Compound  Space group  Case  Method  Work function [eV]
Ru3Hf2Sb2  R3m  (01-15) surface, outermost layer Sb, subsurface Ru and Hf  DFT-r2SCAN  4.24
HfFe4Al8  I4/mmm  (101) surface, ending in HfFe2Al2 over Al  DFT-r2SCAN  4.32
PtCo5S8  F-43m  (111) surface, outermost layer a half-occupied layer of Co, subsurface Pt  DFT-r2SCAN  4.84
In4Mg7Ba3  C2/m  (100) surface, outermost layer Ba, subsurface Mg  DFT-r2SCAN  2.72
Y10Ge3Sb3  P-62m  (10-11) surface, outermost layer Sb, subsurface Y  DFT-r2SCAN  3.31
Al7CuLa2  P4mm  (112) surface, outermost layer CuAl, subsurface La2Al4  DFT-r2SCAN  3.90
Cu2Si  Immm  (011) surface, outermost layer Cu, subsurface Si  DFT-r2SCAN  4.23
AuSrSi3  I4mm  (001) surface, outermost layer a half-occupied layer of Sr, subsurface Au  DFT-r2SCAN  1.97